Computed values

1. AlN(0001) partially F-terminated (0.75 F per top Al), etch step *AlF + HCl(g) → *AlF-Cl + H (on 1 N), where Cl is shared with Al (HCl splitting its H-Cl bond), at a site with one Al that starts bonded to F at 1.67, N at 1.91, N at 1.93 and N at 1.93 Å, 1.00 nm² cell: r2SCAN+rVV10 (remark: not checked against measurements; other bonds change too; the polar slab has an unscreened field; the product isn't quite the equation's) reaction energy (from the separated reactants to the product) -0.72 eV
2. beta-silicon nitride (P6₃/m, hexagonal), (C_{Si} + Va_{N}) complex, 3-fold Si-coordinated N site, mean distance 1.74 Å, total magnetic moment 0 μB for q = -1 and 1 μB for q = -2, metastable configuration for q = -2: HSE06 mass-weighted displacement ΔQ between the charge states (-1/-2) 1.86 amu^½ Å, largest displacement of an atom between the charge states (-1/-2) 0.24 Å
3. Si₃H₈* → SiH₃SiHSiH₃* + H* on the Si-terminated Mo₃Si(110) surface with 3.0 CO/nm² preadsorbed, in-plane cell area 1.35 nm²: RPBE//rev-vdW-DF2 energy of the transition state relative to the gas-phase reactant -0.32 eV, energy of the transition state less that on the clean surface, both relative to the gas 0.10 eV
4. reaction Ni(acac)2(g) + SiCl4(g) + 5 H2(g) → NiSi(s) + 2 CH2CHCHCCH2(g) + 4 HCl(g) + 4 H2O(g), acac: acetylacetonate: RPBE//rev-vdW-DF2 (remark: this method missed its lab check, putting depositions too far uphill) electronic reaction energy 4.05 eV, reaction free energy with each gas at 1 bar (200 °C) 1.32 eV, reaction free energy with each gas at 1 bar (300 °C) 0.70 eV, reaction free energy with each gas at 1 bar (400 °C) 0.10 eV
5. NbSi₂ (niobium disilicide) (P6₂22, hexagonal), C40 crystal, stretched in the [21̄1̄0] direction, cell otherwise free to relax: PBEsol true tensile stress (at 15% tensile strain) 29.2 GPa, true tensile stress (at 17.5% tensile strain) 30.2 GPa, true tensile stress (at 20% tensile strain) 30.2 GPa, true tensile stress (at 22.5% tensile strain) 29.5 GPa
6. SiO₂(101) (α-cristobalite) with 4.9 Si-H per nm², C atom (in C5H9O2; bonded to H and 2 C) of reacted acetylacetone (enol) (turned into C5H9O2 (with H from the slab, on Si)), at a coverage of 0.61/nm²: PBEsol ΔSCF on r2SCAN+rVV10 geometries (remark: its lab check passed, but had no case like this; other products may be lower) core-level C 1s binding energy (from the vacuum level of the adsorbate-free surface, calibrated to one measured line) 289.24 eV
7. the aqueous oxidation of the Ge-H bond of GeH3-H by H2O2 with F⁻, 3 further explicit waters, etchant at 1 mol/L, its parts already together, one-step oxidation: DLPNO-CCSD(T)/CBS//B3LYP-D4 plus ωB97M-V/SMD solvation (remark: this method missed its lab check; another saddle is lower in this method; ωB97M-V's barriers for Ge and SiGe are far above those from measured etch rates) Gibbs energy barrier at 25 °C (largest rise from the reactants or any minimum reached first) 165.0 kJ/mol, log10 of the Eyring rate per bond in s⁻¹ (25 °C, 1 mol/L of preassociated etchant) -16.1
8. decomposition of chemisorbed or physisorbed TiI₂ to surface-bound TiI and I on Si/Ti-terminated Ti₅Si₃(0001): RPBE//rev-vdW-DF2 (remark: this method puts whole depositions too far uphill; the program warned about an electronic state) reaction energy (each species adsorbed separately) -0.43 eV
9. the reaction (CH3)2NNH2* → CH3N(CH2)NH2* + H* on Ir(111) precovered with 1.9 (Cp) per nm², 1.61 nm² cell: harmonic transition-state theory on RPBE//rev-vdW-DF2 (remark: the layer has a lower arrangement that the search missed; any barrier to entering the layer is left out; may be too fast, as any rise to the separated fragments isn't counted) log10 of the reaction probability per collision from the gas (300 °C, if the layer doesn't block it) -12.6
10. C (carbon) (Fd3̄m, cubic), (B_{C} + Mg_{C}) complex, charge +1, spin 1, about C3v symmetry, nucleus: Mg with 1 B at 1.87 Å and 11 C at 1.92 to 2.57 Å, part of the defect, 1.92 Å from the atom with the most spin: DD-PBE0 on HSE06 geometries (remark: the isotropic part lacks core polarization) isotropic ²⁵Mg hyperfine coupling a 17.3 MHz, axial ²⁵Mg hyperfine coupling b (A∥ = a + 2b) 2.44 MHz
11. amorphous ternary oxide containing indium and gallium in a mole ratio of 1 to 2, Ga atom (bonded to 5 O; to 4 O without the defect; 3.58 Å from the defect) at an O vacancy (charge 0; the missing O was bonded to 3 Ga; nearest metals Ga at 1.6 Å, Ga at 2.0 Å, Ga at 2.1 Å, In at 3.3 Å and Ga at 3.4 Å): HSE06 on r2SCAN geometries (remark: such values missed their lab check; a learned potential made the glass; includes a lasting rearrangement of the glass) quadrupole coupling C_Q of ⁷¹Ga -16.1 MHz
12. gas-phase ligand exchange Ni(acac)2 + AlI3 → Ni(acac)I + Al(acac)I2, acac: acetylacetonate: PW6B95-D3(BJ)//ωB97X-D3(BJ) (remark: not checked against measurements; a ground state's spin is unsure) reaction enthalpy at 298 K -127.0 kJ/mol
13. clean (100) surface of germanium with p(2×2) ordering of buckled dimers, C atom (in C5H5; bonded to H and 2 C, and to Ge of the surface) of the adsorbed product of the step MgCp2 → Mg(C5H5)* + C5H5*, at a coverage of 0.78/nm²: r2SCAN on r2SCAN+rVV10 geometries (remark: the product may have lower forms) Bader charge of C (ground state) -0.24 e, Bader charge of C (with the core hole, counting its charge) -1.25 e, adsorbate's gain of Bader electrons with the core hole (which overstates the charge transfer) 0.46
14. wurtzite ZnO (P63mc), Ag on Zn's site next to a vacancy of Zn, charge -2, spin 1/2, about Cs symmetry, nucleus: O with 3 Zn at 1.92 to 1.97 Å and 1 Ag at 2.07 Å, 2.07 Å from the atom with the most spin: r2SCAN on HSE06 geometries quadrupole coupling eQVzz/h of ¹⁷O -0.93 MHz, net spin on the atom (in its Voronoi cell) 0.083 electrons
15. one adsorbed Au atom on a (110)-oriented Cu substrate compressed by 3% along both in-plane directions: r2SCAN+rVV10 (remark: not checked against measurements) hopping diffusion barrier in the easiest direction 0.417 eV, hopping diffusion barrier in the second easiest direction 0.972 eV, barrier for exchange with a surface atom 0.243 eV
16. near-interface N vacancy in SiO₂/GaN(11̄00), 4.4 Å deep in GaN, measured from interface 1, 4-fold coordinated by Ga: HSE06 (remark: one site in one model; this method missed its lab check) vertical level above valence band of GaN (charge +1 to 0) 3.64 eV, relaxation energy after the vertical transition (charge +1 to 0) 0.70 eV, vertical level above valence band of GaN (charge 0 to +1) 2.12 eV, relaxation energy after the vertical transition (charge 0 to +1) 0.82 eV, mass-weighted displacement ΔQ between the charge states (+1/0) 3.5 amu^½ Å
17. an O vacancy with added 2 H near the interface of monoclinic HfO2(001) on amorphous SiO2, 0.7 Å into the monoclinic HfO2 from interface 1: TASK (remark: one site in one model; the passivant doesn't stay bonded at the defect; a nearby site is lower; a lower state of another sort isn't counted; its depth differs with its charge; the same calculation in HSE06 missed its lab check) transition level above valence band of monoclinic HfO2 (+4/+2) 1.95 eV
18. the gas-phase protolysis Ta(CH3)3Cl2 + PH3 → Ta(CH3)2(PH2)Cl2 + CH4: r2SCAN-D4//ωB97X-D3(BJ) (remark: the same calculation in ωB97M-V missed its lab check on transition metals' reaction enthalpies) reaction enthalpy at 298 K -48.9 kJ/mol
19. hydroxylated monoclinic HfO2(001), with 7.6 bridging OH per nm², after adding 7.6 HF per nm², one impact of a neutral 50 eV Ar atom, incident along the normal, aimed at a point 0.1 Å from the highest Hf atom, on a line that passes 0.70 Å from F at the top and 1.99 Å from H at the top, slab at 0 K, at the moment of the greatest force on the projectile: r2SCAN molecular dynamics (remark: one trajectory, not a mean) force on the projectile 39.6 eV/Å, distance from the projectile to the nearest F atom 1.42 Å, depth of the projectile (below the host's highest atom, negative above it) -0.93 Å
20. NbC (Fm-3m), dissolved Mn, rich limits set by the pure elements or spontaneous vacancies, ignoring other compounds: r2SCAN (remark: this method missed its lab check; this route is in doubt) equilibrium activation energy of diffusion by Nb vacancies, from its most stable site (Nb-rich) 7.47 eV, equilibrium activation energy of diffusion by C vacancies, from its most stable site (Nb-rich) 5.85 eV, equilibrium activation energy of diffusion by Nb vacancies, from its most stable site (C-rich) 7.41 eV, equilibrium activation energy of diffusion by C vacancies, from its most stable site (C-rich) 6.04 eV
21. a single Rh adatom at an A step (with a square microfacet) of Pd(111): r2SCAN+rVV10 (remark: this method missed its lab check on metal adatoms; the adatom is metastable, as it's lower once it enters or rearranges the surface; the slab's magnetism may be an artefact) adsorption energy at the step's foot, from the free atom (negative if bound) -4.772 eV
22. H₂O* on tmm-precovered Ru(0001) (2.9 tmm/nm²), 1.02 nm² cell, tmm: trimethylenemethane: rev-vdW-DF2 net Bader charge on the adsorbate 0.00 e, work function change on adsorption -0.37 eV, highest harmonic wavenumber of the adsorbate 3764 cm-1
23. substitutional Mg on Si sites at the WSi₂(110)/TiN(111) interface (tetragonal WSi₂, Ti-terminated TiN), lowest-energy site, one solute atom per 0.71 nm², 4:9 surface unit cell match, twist angle 0.2°, TiN strain 1.2% and 0.4%: r2SCAN (remark: an idealized interface, with no sites tried inside the TiN) Voronoi volume of the Mg solute 14.9 Å³
24. dissociation of adsorbed HCHO into adsorbed HCO and H on PF₃-precovered Rh(111) (3.0 PF₃ per nm²), in-plane cell area 1.01 nm²: RPBE//rev-vdW-DF2 (remark: any barrier to entering the layer is left out) energy of the transition state relative to the gas-phase reactant -0.09 eV
25. amorphous ternary oxide containing gallium and zinc in a mole ratio of 2 to 1, 48 Ga atoms, quenched, defect-free, sample ID 4: r2SCAN (remark: not checked against measurements; a learned potential made the glass) mean initial-state Ga 1s binding-energy shift (of the 39 bonded to 4 O, relative to the mean of all) -0.01 eV, mean initial-state Ga 1s binding-energy shift (of the 9 bonded to 5 O, relative to the mean of all) 0.06 eV
26. amorphous ternary oxide containing gallium and zinc in a mole ratio of 1 to 1, O atom (bonded to 3 Ga and 1 Zn at 1.90 to 2.33 Å), quenched, defect-free, sample ID 8: r2SCAN with semicore states (remark: such values missed their lab check; a learned potential made the glass) quadrupole coupling C_Q of ¹⁷O -2.94 MHz
27. bulk solid phase of AlF₃ (R-3c), etch reaction AlF3(s) + Htfac(g) → AlF2(tfac)(g) + HF(g) (tfac = trifluoroacetylacetonate): r2SCAN+rVV10 overall reaction energy per atom removed 2.39 eV
28. Ti₃SiC₂ (titanium silicon carbide) (P6₃/mmc, hexagonal), Oᵢ, another low-energy site, O with 3 Si and 2 Ti neighbors, 1.77 Å from the nearest ideal Si lattice position: r2SCAN vibrational energy ħω of O in the fixed host (lowest of three modes) 35 meV, vibrational energy ħω of O in the fixed host (middle of three modes) 35 meV, vibrational energy ħω of O in the fixed host (highest of three modes) 64 meV
29. TiSi (titanium monosilicide) (Pnma, orthorhombic), Hf_{Si}: optB86b-vdW on r2SCAN geometries (remark: not checked against measurements) solution energy (against bulk Hf and bulk Si) 3.65 eV
30. In-Ga-Zn oxide (amorphous, 2:1:1 metal atomic ratio), O atom (of those within 4 Å) whose 1s level changes most at an O vacancy holding one H (charge +1): LAK on r2SCAN geometries (remark: such values missed their lab check; a learned potential made the glass; some sites include a lasting rearrangement of the glass) size of the quadrupole coupling C_Q of ¹⁷O (mean over 24 sites) 2.85 MHz, size of the quadrupole coupling C_Q of ¹⁷O (lowest of 24 sites) 0.56 MHz, size of the quadrupole coupling C_Q of ¹⁷O (highest of 24 sites) 5.73 MHz, scatter (1σ) of the size of the quadrupole coupling C_Q of ¹⁷O (over 24 sites) 1.27 MHz
31. amorphous ternary oxide containing indium and gallium in a mole ratio of 2 to 1, O atom (bonded to 3 In and 1 Ga; 2.47 Å from the defect) at interstitial H (charge -1; as H on metal; nearest metals In at 1.8 Å, In at 2.0 Å, In at 2.1 Å, Ga at 3.2 Å and In at 3.5 Å): LAK on r2SCAN geometries (remark: such values missed their lab check; a learned potential made the glass; usually not the lowest form at this charge) quadrupole coupling C_Q of ¹⁷O -1.49 MHz
32. amorphous In2O3, reaction In-O + HBr → In-Br + H-O of one molecule with one In-O bond, at one 2.24 Å bond picked as typical, with the attacked In bonded to 6 O, and the leaving O to 4 In at angles of 90°, 110° and 167° to the bond: PBE0-D3(BJ) on r2SCAN+rVV10 geometries (remark: the same calculation in r2SCAN+rVV10 missed its lab check on reaction energies; a learned potential made the glass; other bonds change too; the search is unsure in glasses with a metal; the molecule falls apart with no barrier; the energy may include a settling of the glass) reaction energy (from the free gas and the empty glass, negative if favourable) 0.72 eV